First-principles data

Calculations on rhombohedral LuKS2 (R-3m) with DSH yield a computed smallest direct gap of 5.042 eV.
Experimentally, S (native sulfur, Fddd) has a band gap of 2.6 eV (approximate). Calculations on orthorhombic S (Cmcm) with r2SCAN+D3(BJ) yield a computed electronic band gap of 1.30 eV.
With hybrid DFT (HSE06), we obtain for HfPd (P4/nmm) an average DOS within approximately ±0.2 eV of the Fermi level of 0.517 states/eV per atom and an average electron speed at the Fermi level of 3.160 10⁵ m/s.
With DFT-PBEsol, we obtain for tetragonal Fe8Ru (I4/mmm) (remark: doubtful) a D_calc of 9.561 g/cc, an average nearest-neighbor distance ⟨d_NN⟩ of 2.419 Å, a lattice parameter along the a axis of 7.371 Å, a c of 3.502 Å and an average nearest-neighbor distance at the 12-coordinate Fe site of 2.461 Å.